Q: What does r2SCAN give for the twin boundary in MoP (WC-type, twin plane (101̄1))?
A: The minimum Mo-Mo distance is 3.02 Å, the minimum Mo-P internuclear distance is 2.43 Å and the minimum P-P distance is 2.65 Å.

Task: estimate the r2SCAN result for an asymmetric Σ3 (445̄)/(2̄2̄7) grain boundary with a [11̄0] tilt axis in bcc Mo.
Answer: minimum Mo-Mo distance 2.48 Å